| Formula | Space group | System | experiment | Theory | Remark | Result |
|---|---|---|---|---|---|---|
| CaIr2Sn7 | I4/mmm | - | - | MS-B86bl | - | density of states within about 0.2 eV of the Fermi level 0.393 states/eV per atom |
| Pt2PdMn3 | P3m1 | - | - | DFT-PBEsol | not the ground state | density of states within about 0.2 eV of the Fermi level 1.212 states/eV per atom; spin polarisation near the Fermi level 31.44 %; shear modulus (Hill average) 75.66 GPa; Young's modulus (Hill average) 196.7 GPa; elastic constant C11 282.3 GPa; elastic constant C12 111.7 GPa |
| hexagonal Ge1 Ni2 | P-62m, no. 189 | -1% biaxial strain in the (0001) plane | - | DFT-r2SCAN | - | density of states within about 0.2 eV of the Fermi level 0.343 states/eV per atom; energy relative to the unstrained cell 1.061 meV/atom; mean in-plane stress, positive in tension -1.282 GPa |
| tetragonal B1 Ni2 | I4/mcm, no. 140 | +4.5% shear strain between [001] and [100] | - | DFT-PBEsol | - | density of states within about 0.2 eV of the Fermi level 0.610 states/eV per atom; energy relative to the unstrained cell 5.290 meV/atom; shear stress 4.447 GPa |
| L21 Ni2MnGa | - | - | ordered moment = 2.27 μB (for Mn, 230 K, Mn on Mn site) | DFT-PBEsol | - | density of states within about 0.2 eV of the Fermi level 0.675 states/eV per atom; mean Fermi velocity 4.183 10⁵ m/s; spin polarisation near the Fermi level -31.52 %; largest spin moment on one atom 3.207 μB |
| cubic B6 La1 | Pm-3m, no. 221 | on the lattice of CaB6 | - | DFT (LDA) | - | density of states within about 0.2 eV of the Fermi level 0.123 states/eV per atom |
| orthorhombic Ni1 Pd1 Pt1 Si2 | Pmc2_1, no. 26 | -1.2% biaxial strain in the (100) plane | - | HSE12s+SOC | - | density of states within about 0.2 eV of the Fermi level 0.102 states/eV per atom |
| tetragonal Co6 Ge1 V1 | P4/mmm, no. 123 | -0.5% biaxial strain in the (001) plane | - | DFT-PBEsol | - | density of states within about 0.2 eV of the Fermi level 1.207 states/eV per atom; spin polarisation near the Fermi level -51.03 %; largest spin moment on one atom 1.451 μB; energy relative to the unstrained cell 0.360 meV/atom; mean in-plane stress, positive in tension -1.058 GPa |
| orthorhombic Nb1 W1 | Amm2, no. 38 | -1.6% uniaxial strain along [001] | - | DFT-PBEsol | - | density of states within about 0.2 eV of the Fermi level 0.614 states/eV per atom; energy relative to the unstrained cell 3.168 meV/atom; uniaxial stress, positive in tension -3.678 GPa |
| orthorhombic Al1 Ni3 | Cmmm, no. 65 | - | - | DFT-r2SCAN | - | density of states within about 0.2 eV of the Fermi level 0.812 states/eV per atom |
| LiRuPb2O6 | I4/m | - | - | r²SCAN+rVV10 | - | density of states within about 0.2 eV of the Fermi level 0.346 states/eV per atom |
| AgCu3Bi3 | I4mm | - | - | DFT-r2SCAN | - | density of states within about 0.2 eV of the Fermi level 0.380 states/eV per atom |
| monoclinic Al6 Cu1 Ru2 | C2/m, no. 12 | +2.4% uniaxial strain along [100] | - | DFT (LDA) | - | density of states within about 0.2 eV of the Fermi level 0.218 states/eV per atom |
| tetragonal C1 Fe2 Ru1 Zn1 | P4/mmm, no. 123 | at 10 GPa | - | DFT-PBEsol | - | density of states within about 0.2 eV of the Fermi level 0.732 states/eV per atom; spin polarisation near the Fermi level -20.69 %; largest spin moment on one atom 1.725 μB; magnetocrystalline anisotropy (positive for an easy axis) 0.142 meV/atom; magnetocrystalline anisotropy per volume (positive for an easy axis) 2.108 MJ/m³; orbital moment of the most magnetic element 0.048 μB |
| rhombohedral C2 Mo2 N3 Ti3 | R3m, no. 160 | at 12 GPa | - | DFT (LDA) | - | density of states within about 0.2 eV of the Fermi level 0.417 states/eV per atom |
| trigonal S5 Sn1 Te1 V2 | P3m1, no. 156 | +1.5% biaxial strain in the (0001) plane | - | r²SCAN+D3(BJ) | - | density of states within about 0.2 eV of the Fermi level 0.182 states/eV per atom; spin polarisation near the Fermi level 72.83 %; largest spin moment on one atom 1.318 μB; energy relative to the unstrained cell 5.438 meV/atom; mean in-plane stress, positive in tension 2.685 GPa |